Calculated properties

We ran DD-PBE0 on HSE06 geometries on C on N's site next to Ge on Si's site in β-Si3N4 (P63/m) (charge 0, spin 1/2, on the N site with 3 Si at a mean 1.73 Å, about Cs symmetry, nucleus: N with 2 Si at 1.72 Å and 1 Ge at 1.82 Å, 3.02 Å from the atom with the most spin, mean of 2 alike) and found that its ¹⁴N Fermi contact hyperfine constant is 1.46 MHz, its ¹⁴N dipolar HFCC A_dip (A∥ = A_iso + 2A_dip) is 0.69 MHz, its CQ(¹⁴N) is -2.74 MHz and its N↑ − N↓ in the atom's Voronoi cell is 0.010 electrons.